DFT results

Calculations on AuMgZn (space group Cmcm, No. 63) with r2SCAN yield a magnetic moment per atom of 0.0 μ_B/atom.
Calculations on GaO4V (space group C2/m, No. 12) with r2SCAN+U yield a magnetic moment per atom of 0.0 μ_B/atom.
Calculations on Ca7N2Pb3 (space group Cmmm, No. 65) with r2SCAN yield a magnetic moment per atom of 0.0 μ_B/atom.
With r2SCAN+rVV10, we obtain for Bi2S2Te (space group Pnma, No. 62) a magnetic moment per atom of 0.0 μ_B/atom.